Calculated properties

| formula | symmetry | case | theory | calculated direct band gap [eV] |
|---|---|---|---|---|
| Li2N2Sn | P-3m1, no. 164 | (11-20) facet, 9.8 Å thick | PBE+D3(BJ) | 0.901 |